Calculated properties

We ran PBEsol on kesterite copper cadmium germanium selenide and found that its formation energy is -0.30 eV atom⁻¹.
When Ti3Mo2Al (space group P4/mmm) is calculated with HSE06, the formation energy is -0.23 eV atom⁻¹.
When MgRh2Zn3Si2 (space group P3m1) is calculated with TPSS (remark: doubtful: it includes the strain energy of another functional's geometry), the formation energy is -0.44 eV atom⁻¹.
We ran SCAN on tetrarooseveltite (bismuth arsenate) (remark: doubtful: it includes the strain energy of another functional's geometry) and found that its formation energy is -1.44 eV atom⁻¹. When BiAsO4 (phase not stated) is measured, the formation enthalpy is -795.21 kJ/mol (298.15 K).